Simulation summary

With r2SCAN+rVV10, we obtain for K2BaUTe4 (P2/m) an electron effective mass for density of states calculations of 6.3 m₀, a conduction-band effective DOS at 300 K of 4e+20 cm^-3, a separation between the lowest conduction band and the next one of the same spin of 0.29 eV, a hole eff. mass of 1.4 m₀, a density of states effective mass of holes of 2.9 m₀ and an effective DOS Nv (T = 300 K) of 1.3e+20 cm^-3.
Calculations on C20H16Br2CuN8S2 (P-1) with r2SCAN+rVV10 yield an electron effective mass for density of states calculations of 7.0 m₀, a conduction-band effective DOS at 300 K of 4.6e+20 cm^-3, a separation between the lowest conduction band and the next one of the same spin of 1.52 eV, an energy of the opposite-spin conduction band minimum above the CBM of 1.62 eV, a hole eff. mass of 24 m₀ and a density of states effective mass of holes of 8.3 m₀.
With r2SCAN+U, we obtain for MnSiO3 (C2/c) an electron effective mass for density of states calculations of 0.47 m₀, a conduction-band effective DOS at 300 K of 8e+18 cm^-3, a separation between the lowest conduction band and the next one of the same spin of 1.22 eV, a hole eff. mass of 20 m₀, a density of states effective mass of holes of 14 m₀ and an effective DOS Nv (T = 300 K) of 1.3e+21 cm^-3.
With r²SCAN, we obtain for Pu2CaK3O9 (P-3m1) an electron effective mass for density of states calculations of 3.5 m₀, a conduction-band effective DOS at 300 K of 1.7e+20 cm^-3, a separation between the lowest conduction band and the next one of the same spin of 0.12 eV, an energy of the opposite-spin conduction band minimum above the CBM of 0.18 eV, a hole eff. mass of 6.6 m₀ and a density of states effective mass of holes of 3.9 m₀.
Calculations on CeLi2Rb2S4 (C2/m) with r2SCAN+rVV10 yield an electron effective mass for density of states calculations of 28 m₀, a conduction-band effective DOS at 300 K of 3.7e+21 cm^-3, a spacing of the two lowest CBs of 0.01 eV, a hole eff. mass of 2.4 m₀, a density of states effective mass of holes of 3.2 m₀ and an effective DOS Nv (T = 300 K) of 1.4e+20 cm^-3.
With r2SCAN+rVV10, we obtain for PdSe2Cl6 (C2/c) an electron effective mass for density of states calculations of 3.6 m₀, a conduction-band effective DOS at 300 K of 1.7e+20 cm^-3, a spacing of the two lowest CBs of 0.00 eV, a hole eff. mass of 7.1 m₀, a density of states effective mass of holes of 10 m₀ and an effective DOS Nv (T = 300 K) of 8.2e+20 cm^-3.
Calculations on MnDyCsS3 (Cmcm) with r2SCAN+rVV10 yield an electron effective mass for density of states calculations of 3.3 m₀, a conduction-band effective DOS at 300 K of 1.5e+20 cm^-3, a separation between the lowest conduction band and the next one of the same spin of 0.05 eV, a hole eff. mass of 4.9 m₀, a density of states effective mass of holes of 7.8 m₀ and an effective DOS Nv (T = 300 K) of 5.5e+20 cm^-3.
Calculations on SrLiPO4 (P61) with r²SCAN yield an electron effective mass for density of states calculations of 0.57 m₀, a conduction-band effective DOS at 300 K of 1.1e+19 cm^-3, a spacing of the two lowest CBs of 0.02 eV, a hole eff. mass of 28 m₀, a density of states effective mass of holes of 24 m₀ and an effective DOS Nv (T = 300 K) of 3e+21 cm^-3.
Calculations on BiNa2KCl6 (R3) with r2SCAN+rVV10 yield an electron effective mass for density of states calculations of 1.5 m₀, a conduction-band effective DOS at 300 K of 4.6e+19 cm^-3, a spacing of the two lowest CBs of 0.34 eV, a hole eff. mass of 12 m₀, a density of states effective mass of holes of 16 m₀ and an effective DOS Nv (T = 300 K) of 1.6e+21 cm^-3.
Calculations on Ga2CrMoO6 (C2/c) with r2SCAN+U yield an electron effective mass for density of states calculations of 8.8 m₀, a conduction-band effective DOS at 300 K of 6.5e+20 cm^-3, a separation between the lowest conduction band and the next one of the same spin of 0.05 eV, a hole eff. mass of 9.0 m₀, a density of states effective mass of holes of 9.6 m₀ and an effective DOS Nv (T = 300 K) of 7.5e+20 cm^-3.
With r2SCAN+U, we obtain for MoCrLaCaO6 (Pc) an electron effective mass for density of states calculations of 14 m₀, a conduction-band effective DOS at 300 K of 1.3e+21 cm^-3, a separation between the lowest conduction band and the next one of the same spin of 0.00 eV, an energy of the opposite-spin conduction band minimum above the CBM of 0.45 eV, a hole eff. mass of 3.2 m₀ and a density of states effective mass of holes of 4.8 m₀.
With r2SCAN+rVV10, we obtain for C14H6Dy2K2O18 (P-1) an electron effective mass for density of states calculations of 9.0 m₀, a conduction-band effective DOS at 300 K of 6.8e+20 cm^-3, a spacing of the two lowest CBs of 0.37 eV, a hole eff. mass of 8.3 m₀, a density of states effective mass of holes of 7.0 m₀ and an effective DOS Nv (T = 300 K) of 4.6e+20 cm^-3.
Calculations on Pu2ScRb3Te6 (C2/m) with r2SCAN+rVV10 yield an electron effective mass for density of states calculations of 12 m₀, a conduction-band effective DOS at 300 K of 1.1e+21 cm^-3, a separation between the lowest conduction band and the next one of the same spin of 0.00 eV, a hole eff. mass of 0.68 m₀, a density of states effective mass of holes of 0.93 m₀ and an effective DOS Nv (T = 300 K) of 2.2e+19 cm^-3.
With r²SCAN, we obtain for VFrTeO6 (Imma) an electron effective mass for density of states calculations of 3.1 m₀, a conduction-band effective DOS at 300 K of 1.4e+20 cm^-3, a spacing of the two lowest CBs of 0.03 eV, a hole eff. mass of 2.4 m₀, a density of states effective mass of holes of 6.0 m₀ and an effective DOS Nv (T = 300 K) of 3.7e+20 cm^-3.
Calculations on NH4H2PO4 (P212121) with r2SCAN+rVV10 yield an electron effective mass for density of states calculations of 0.55 m₀, a conduction-band effective DOS at 300 K of 1e+19 cm^-3, a spacing of the two lowest CBs of 1.95 eV, a hole eff. mass of 11 m₀, a density of states effective mass of holes of 14 m₀ and an effective DOS Nv (T = 300 K) of 1.4e+21 cm^-3.
Calculations on Sn2MnTe3 (Pnma) with r2SCAN+rVV10 yield an electron effective mass for density of states calculations of 1.2 m₀, a conduction-band effective DOS at 300 K of 3.2e+19 cm^-3, a separation between the lowest conduction band and the next one of the same spin of 0.00 eV, a hole eff. mass of 0.34 m₀, a density of states effective mass of holes of 0.52 m₀ and an effective DOS Nv (T = 300 K) of 9.4e+18 cm^-3.
With r2SCAN+rVV10, we obtain for NpBi2Tl3S6 (C2/m) an electron effective mass for density of states calculations of 0.32 m₀, a conduction-band effective DOS at 300 K of 4.6e+18 cm^-3, a separation between the lowest conduction band and the next one of the same spin of 0.68 eV, a hole eff. mass of 15 m₀, a density of states effective mass of holes of 8.8 m₀ and an effective DOS Nv (T = 300 K) of 6.5e+20 cm^-3.
Calculations on CuC3N2H4Cl3 (P-1) with r2SCAN+rVV10 yield an electron effective mass for density of states calculations of 12 m₀, a conduction-band effective DOS at 300 K of 1.1e+21 cm^-3, a separation between the lowest conduction band and the next one of the same spin of 2.18 eV, a hole eff. mass of 9.8 m₀, a density of states effective mass of holes of 7.8 m₀ and an effective DOS Nv (T = 300 K) of 5.5e+20 cm^-3.
With r2SCAN+rVV10, we obtain for C13H12N2O5 (P-1) an electron effective mass for density of states calculations of 8.4 m₀, a conduction-band effective DOS at 300 K of 6.1e+20 cm^-3, a spacing of the two lowest CBs of 0.14 eV, a hole eff. mass of 13 m₀, a density of states effective mass of holes of 8.0 m₀ and an effective DOS Nv (T = 300 K) of 5.7e+20 cm^-3.
Calculations on VTaBa2S6 (C2/m) with r²SCAN yield an electron effective mass for density of states calculations of 1.9 m₀, a conduction-band effective DOS at 300 K of 6.6e+19 cm^-3, a separation between the lowest conduction band and the next one of the same spin of 0.19 eV, a hole eff. mass of 2.0 m₀, a density of states effective mass of holes of 1.8 m₀ and an effective DOS Nv (T = 300 K) of 5.8e+19 cm^-3.
Calculations on Na2Te2O7 (Imma) with r²SCAN yield an electron effective mass for density of states calculations of 0.45 m₀, a conduction-band effective DOS at 300 K of 7.5e+18 cm^-3, a spacing of the two lowest CBs of 3.08 eV, a hole eff. mass of 5.5 m₀, a density of states effective mass of holes of 11 m₀ and an effective DOS Nv (T = 300 K) of 9.1e+20 cm^-3.
Calculations on Cr4GaAgSe8 (F-43m) with r²SCAN yield an electron effective mass for density of states calculations of 0.061 m₀, a conduction-band effective DOS at 300 K of 3.8e+17 cm^-3, a separation between the lowest conduction band and the next one of the same spin of 1.45 eV, an energy of the opposite-spin conduction band minimum above the CBM of 0.70 eV, a hole eff. mass of 2.0 m₀ and a density of states effective mass of holes of 4.1 m₀.
Calculations on Sr5FeMo4O15 (P1) with r2SCAN+U yield an electron effective mass for density of states calculations of 4.2 m₀, a conduction-band effective DOS at 300 K of 2.1e+20 cm^-3, a separation between the lowest conduction band and the next one of the same spin of 0.06 eV, a hole eff. mass of 3.6 m₀, a density of states effective mass of holes of 7.1 m₀ and an effective DOS Nv (T = 300 K) of 4.8e+20 cm^-3.
With r2SCAN+rVV10, we obtain for SrCaSeS (R3m) an electron effective mass for density of states calculations of 1.0 m₀, a conduction-band effective DOS at 300 K of 2.6e+19 cm^-3, a spacing of the two lowest CBs of 2.60 eV, a hole eff. mass of 0.84 m₀, a density of states effective mass of holes of 1.3 m₀ and an effective DOS Nv (T = 300 K) of 3.8e+19 cm^-3.